r²SCAN gives LiZr2Rh3 (P4/mmm, #123) a B_0 of 144 GPa.
r²SCAN gives CaPd4Ge2 (P4_2/mnm, #136) a magnetization M of 0.00 μB/atom.
DD-r²SCANH with spin-orbit coupling predicts that gamma-Cu3SbS3 has a DD-r²SCANH E_g(min. direct) − E_g(fundamental) of 0.17 eV.
r²SCAN predicts that delafossite CuScO2 (R-3m, #166) has a κ_L along a at 300 K (BTE, r2SCAN) of 19.47 W/(m·K), a phonon thermal conductivity along b at 300 K from r²SCAN Boltzmann transport calculations of 19.47 W/(m·K), a r2SCAN BTE lattice thermal conductivity along c at 300 K of 29.78 W/(m·K), a phonon mean free path at 50% cumulative lattice thermal conductivity at 300 K (BTE, r2SCAN) of 85.9 nm, an average lattice thermal conductivity κ_L at 300 K without isotope scattering (Boltzmann transport equation, r2SCAN) of 23.38 W/(m·K) and a four-phonon contribution to the total scattering rate of heat-carrying phonons at 300 K (BTE, r2SCAN) of 17.3 %.
Measurements on YS (Fm-3m) find a superconducting temperature of 2.8 K (single crystal, approximate value, low temperature specific heat). isotropic Eliashberg theory in r²SCAN gives rock-salt YS (Fm-3m, #225) an isotropic Migdal–Eliashberg critical temperature of 4.4 K.
r²SCAN+rVV10 predicts that ZnHfN2 (P3m1, #156) has a magnetization M of 0.00 μB/atom.
r²SCAN gives a (110) slab of pyrochlore Cd2Sb2O7 (remark: may be polar) a surface formation energy of 1.75 J m⁻².
r²SCAN+rVV10 predicts that BiPt2Te3 (P-3m1, #164) has a rigidity modulus of 31 GPa and an elastic modulus of 80 GPa.
r²SCAN predicts that a (061) slab of YGe2 (Cmmm, #65) has a surface formation energy of 0.74 J m⁻².
In experiments on GeS2 (phase not stated), the formation enthalpy is -125.4 kJ/mol, or -0.4332 eV/atom (298 K). HSE06+D3 gives orthorhombic GeS2 a ΔE_f of -0.39 eV/atom.
r²SCAN gives a (100) slab of Er2(SO4)3 (Pbcn, #60) (remark: 4f levels left out) an ionization potential (IP) of 7.97 eV.
r²SCAN+rVV10 gives ordered Cd0.8Zn0.2Se (I-4, #82) a ΔE_f of -0.74 eV/atom.
r²SCAN+rVV10 predicts that a (10-10) slab of ordered HgTe0.2S0.8 (P3m1, #156) has a surface formation energy of 0.26 J m⁻².
r²SCAN gives Zr2NiGe2 (C2/m, #12) a volume of 16.9 Å³ per atom.
r²SCAN+rVV10 gives Sr4Bi2O (I4mm, #107) a ΔE_f of -1.74 eV/atom.
r²SCAN+rVV10 gives a (01-12) slab of Sc5SbTe4 (R-3m, #166) an E_vac − E_F of 3.80 eV.
When Tl2S (R-3) is measured, the band gap is 1.0 eV (approximate). vdW-DF-cx predicts that Tl2S (P31m, #157) has a calculated minimum vertical gap between the valence and conduction bands of 1.15 eV.
r²SCAN+rVV10 predicts that a (11-20) slab of Hf2CuAl3 (R-3m, #166) has a surface formation energy of 2.22 J m⁻².
r²SCAN gives RhSbTe (P2_13, #198) a κ_L along a at 300 K (BTE, r2SCAN) of 16.22 W/(m·K), a phonon thermal conductivity along b at 300 K from r²SCAN Boltzmann transport calculations of 16.22 W/(m·K), a r2SCAN BTE lattice thermal conductivity along c at 300 K of 16.22 W/(m·K), a phonon mean free path at 50% cumulative lattice thermal conductivity at 300 K (BTE, r2SCAN) of 71.7 nm, an average lattice thermal conductivity κ_L at 300 K without isotope scattering (Boltzmann transport equation, r2SCAN) of 17.08 W/(m·K) and a four-phonon contribution to the total scattering rate of heat-carrying phonons at 300 K (BTE, r2SCAN) of 5.5 %.
r²SCAN predicts that TaNiSi (Pnma) has a ΔE_f of -0.71 eV/atom.
GGA-PBEsol predicts that YMoC2 (Pnma) has a B_0 of 213 GPa.
r²SCAN predicts that Y4ZrSi3 (P-31m, #162) has a ΔE_f of -0.77 eV/atom.
r²SCAN+rVV10 gives Ta12MoO33 (C2, #5) a B_0 of 192 GPa.
r²SCAN+rVV10 gives the (121) surface of In4SeS5 (Pmmn) a surface formation energy of 0.47 J m⁻².